Compound & Symmetry & System & Functional & Result \\
\hline
CsKNaSb & P-3m1 & - & PBE & calculated least direct gap 0.43 eV \\
GaP3O9 & P-6c2 & - & r²SCAN & volume 13 Å³ per atom \\
Sr2BrCl3 & Pn-3m & - & r²SCAN & volume 30 Å³ per atom \\
LaPdZn$_4$Ga$_2$ & P4/mmm, tetragonal & - & r²SCAN & formation energy -0.4 eV per atom \\
Ba2LuRuO6 & Fm-3m & - & r²SCAN & spin polarisation of a current along its best direction 0.0 %; largest altermagnetic splitting 0.00 eV; mean altermagnetic splitting 0.000 eV \\
Ba$_2$Sr(PO$_4$)$_2$ & R3m, rhombohedral & - & HSE06 & calculated band gap 7.3 eV \\
MgIn$_2$Te$_4$ & I$\bar{4}$2m, tetragonal & - & HSE06 & calculated least direct gap 1.22 eV \\
U$_2$O$_2$Se & P$\bar{3}$m1, trigonal & - & HSE06 & largest atomic moment 2.20 μB; magnetisation 0.00 T \\
Ac$_2$CrMoO$_6$ & P2$_1$/m, monoclinic & - & r²SCAN+U & largest atomic moment 2.38 μB; magnetisation 0.00 T; lead of parallel spins over the best other order -108 meV per magnetic atom \\
KBaRe2O6 & Fm-3m & - & r²SCAN & largest atomic moment 0.79 μB; magnetisation 0.00 T; size of the spin polarisation at Fermi level 0.0 %; lead of parallel spins over the best other order -128.5 meV per magnetic atom \\
LiEuO2 & P21/c & - & a learned potential, which relaxed it where DFT didn't & volume, as a learned potential alone relaxes it 13.62 Å³ per atom; formation energy, as a learned potential alone relaxes it -2.928 eV per atom; energy above rivals, as a learned potential alone relaxes it 33 meV per atom \\
SrCuAs & P6$_3$/mmc, hexagonal & temperature: 300, doping: 20 & a constant relaxation time in r²SCAN with spin-orbit coupling & Seebeck coefficient with 10²⁰ electrons per cm³ at 300 K from the bands alone -190 μV/K; Seebeck coefficient with 10²⁰ holes per cm³ at 300 K from the bands alone 65 μV/K \\
Na2LiGaAs2 & Cmce & - & r²SCAN & magnetic moment 0.0 μB per atom \\
Y$_5$Mo$_2$O$_{12}$ & C2/m, monoclinic & - & r²SCAN & largest atomic moment 0.22 μB; magnetisation 0.00 T; lead of parallel spins over the best other order -3 meV per magnetic atom \\
FeO2 & P-31m & - & r²SCAN+U & calculated band gap 0.0 eV \\
LiBePO$_4$ & Pc, monoclinic & - & r²SCAN0 & calculated band gap 9.7 eV \\
LaNi$_2$ZnSi & I4mm, tetragonal & - & r²SCAN & magnetic moment 0.0 μB per atom \\
Li$_2$ZnS$_2$ & P3m1, trigonal & - & HSE06 & calculated band gap 3.3 eV \\
Ra$_2$YTaO$_6$ & Fm$\bar{3}$m, cubic & - & r²SCAN & density 8.73 g/cm³; cohesive energy 6.62 eV/atom \\
LiMgPdGe & F$\bar{4}$3m, cubic & - & PBE & formation energy -0.5 eV per atom \\
TlCuZrSe$_3$ & Cmcm, orthorhombic & - & r²SCAN & density 6.84 g/cm³; energy above competing phases -19 meV/atom; cohesive energy 4.24 eV/atom \\
Os$_2$Sb$_3$AsTe$_2$ & P$\bar{1}$, triclinic & - & r²SCAN+rVV10 & density 9.15 g/cm³; cohesive energy 4.32 eV/atom; states at Fermi level 0.00 per eV per atom \\
UCuPN & P4/nmm, tetragonal & - & r²SCAN & density 9.98 g/cm³; energy above competing phases -96 meV/atom; cohesive energy 5.53 eV/atom; states at Fermi level 0.31 per eV per atom \\
ZrNi$_4$Cu & F$\bar{4}$3m, cubic & - & r²SCAN & volume 12 Å³ per atom \\